Simulation summary

| compound | case | theory | result |
|---|---|---|---|
| transition state 4 for NH3-aided hydrolytic Si-N bond scission in Si(NH2)F2-N(SiH3)2, a cluster model of SiN_x, in water | 3 further explicit waters, etchant at 1 mol/L, associative path; at this point: Si-O forms | B3LYP-D4/C-PCM | r(Si–N_leaving) 1.766 angstrom; magnitude of the imaginary wavenumber 48 cm-1; length of the partially formed Si-O bond 2.550 angstrom; attack angle relative to the bond to the leaving group 175 ° |
| the fifth intermediate in the aqueous cleavage of the Si-N bond of Si(CH3)(NH2)2-NHSiH3 (a cluster model of SiCN) by H2F3⁻ | 3 further explicit waters, etchant at 1 mol/L, associative path; at this point: adduct | B3LYP-D4/C-PCM | r(Si–N_leaving) 2.062 angstrom |